Computed values

At the PBE0-D4//rev-vdW-DF2 level, solid C7H20BNSi (SMILES [BH3-][N+]1([Si](C)(C)C)CCCC1) (crystal of discrete molecules packed in P21/c, 4 f.u. in the primitive cell) (remark: the same calculation in rev-vdW-DF2 missed its lab check on differences between like compounds) shows an E_sub (no ZPE or thermal corrections) of 88.0 kJ mol⁻¹, a subl. enthalpy (298 K) of 83.1 kJ mol⁻¹ and a D4 London dispersion contribution to the sublimation energy (no vibrations) of 79.3 kJ mol⁻¹.
At the rev-vdW-DF2 level, CH3N(CH2)CH2CH2N(CH3)CH3 adsorbed on Al-terminated Ni2Al3(10-11) (remark: this method missed its lab check) shows an energy of formation from CH4(g), NH3(g) and H2(g) of 4.01 eV.
At the r²SCAN level, N-substituted InP (F-43m, P-site dopant fraction 6.25%, dopant concentration 1.2×10²¹ cm⁻³) (without spin-orbit coupling, r2SCAN+rVV10 cell size and shape kept as before doping, periodically spaced neutral dopants) (remark: not checked against measurements) shows an impurity scattering potential for electrons (rms matrix element times cell volume) at q = 1.07 Å⁻¹ and 0.81 eV from the conduction band edge of 130 eV Å³.
According to RPBE on rescaled r2SCAN geometries, a substrate-free layer, 0.97 nm thick, parallel to the (010) plane of HfSi2 in Cmcm (atomic layers: 6, termination: Si on Hf (both surfaces), as-cut outer layer spacing: 2.10 Å) (remark: this method missed its lab check on elements' work functions) has a Φ of 5.17 eV.
According to r2SCAN+rVV10, HfO2 (polar orthorhombic, No. 29) doped with Mg and W on 6.25% and 6.25% of the cation sites respectively (σ = 0, Hf28Mg2W2O64 SQS (one configuration), monodomain, direction 1 = longest axis, direction 3 = +P defined from the fluorite structure) (remark: not checked against measurements) has a stiffness matrix element C11 of 362 GPa, a stiffness matrix element C22 of 394 GPa, a stiffness matrix element C33 of 388 GPa, a stiffness matrix element C23 of 125 GPa, a stiffness matrix element C13 of 101 GPa and a stiffness matrix element C12 of 138 GPa.
According to rev-vdW-DF2, an ordered monolayer of the alcohol C10H5F17O (R-OH → RO* + ½ H2, R = 1H,1H,2H,2H-perfluorodecyl) on clean Co(0001) (surface density 2.72 molecules per nm², 1 in each cell) (remark: this kind of calculation missed its lab check; such tilts were far too large) has a tail tilt angle θ from the surface normal of 48 degrees.
According to r²SCAN, a near-interface V_P at the HfO2/InP(001) interface, In-terminated (4.9 Å into the InP from interface 2, the lower cation-terminated (001) face of InP against HfO2, at a site bonded to 4 In) (remark: one site in one model; shallow levels aren't counted) has a stable defect charge at E_F − E_V = 0, with E_V that of InP of 1 e and a stable charge q at the InP conduction-band edge Fermi level position of -1 e.
According to GGA-PBEsol, a supported Zn_6 cluster on bare TiN(100) (unreacted with the surface) (remark: the same calculation in r2SCAN+rVV10 missed its lab check; a larger cell may hold a lower, longer shape) has a relative energy of the upright or heaped isomer with respect to the flat-lying isomer of 0.30 eV.